Computed values

| Formula | Space group | Case | Theory | Remark | Result | experiment |
|---|---|---|---|---|---|---|
| Ag2 Cd1 Te4 V1 | I-42m | -1% uniaxial deformation along [001] | r2SCAN meta-GGA | - | lowest optical phonon frequency at Γ (imaginary shown as negative) 32.33 cm^-1 | - |
| CmNi2 | Fd-3m | - | optPBE-vdW | not the ground state | magnetic moment per atom 2.33 μB per atom | - |
| B3 C1 Ti4 | Cm | - | SevenNet-l3i5 (machine-learned potential) | - | mean atomic volume 10.3 Å³/atom | - |
| hafnon (hafnium silicate) | - | +2% biaxial strain parallel to (100) | RS-DDH | - | calculated bandgap 7.92 eV | unstrained HfSiO4 (amorphous): band gap 6.0 eV |
| L10 NiFe | - | +1% biaxial strain parallel to (110) | HSE03 | - | average DOS within approximately ±0.2 eV of the Fermi level 0.355 states/eV per atom; spin polarisation of the electronic states near the Fermi level -38.21 %; largest atomic spin magnetic moment 3.426 Bohr magnetons; strain energy per atom 13.37 meV atom⁻¹; average in-plane stress (σxx + σyy)/2 (tensile > 0) 3.678 GPa | unstrained Fe0.5Ni0.5 (alloy, Fm-3m): ordered moment 2.54 μB (single crystal, for Fe, 300 K, disordered, neutron scattering) |
| Al4InP4Sb | I-4 | - | GFN1-xTB (tight binding) | - | shear sound speed (polycrystalline) 2.951 km s⁻¹; θD from elastic constants 347.5 K | - |
| Be5 S1 Te4 | R3m | - | SevenNet-l3i5 (machine-learned potential) | without LO-TO splitting | highest phonon wavenumber at q = 0 (without LO–TO splitting) 525 cm^-1 | - |
| B8 Mg1 Ta3 | P6/mmm | - | DFT (PBEsol) | - | resistivity ρ at 300 K 18.1 uOhm cm | - |
| Cd4SnS5 | I4/mmm | at 2 GPa | PET-OMAD-S (machine-learned potential) | - | lowest optical phonon frequency at Γ (imaginary shown as negative) 39.51 cm^-1 | - |
| Ti3RuAl3Sn2 | P-62m | - | DFT (PBEsol) | - | mean atomic volume 17.5 Å³/atom | - |
| Mo6Sn2O | Fm-3m | - | PBEsol+U | - | mean atomic volume 15.6 Å³/atom | - |
| Li5AgCu4 | Cmmm | - | PET-MAD-S 1.6 (machine-learned potential) | - | formation energy per atom -0.02 eV per atom | - |